Computed values

| Crystal | Symmetry | Theory | Effective mass of electrons [mₑ] |
|---|---|---|---|
| Sc2GaN3 | P-3m1 | DFT (r2SCAN) | 0.42 |